Simulation summary

1. Sr5LaAlHf3Ge2O18 (space group C2): r2SCAN high-frequency dielectric constant 4.07, lowest optical phonon frequency ω_opt(Γ) -46 cm-1, highest phonon frequency at Γ with the non-analytical term correction 827 cm-1
2. Co3IrPd2 (space group Amm2), (1 0 0) face, slab: large: r2SCAN ΔE_ads(H2O) at the r²SCAN level -0.54 eV, ΔE_ads(NH3) at the r²SCAN level -0.86 eV, r2SCAN adsorption energy difference (H2O minus NH3) 0.32 eV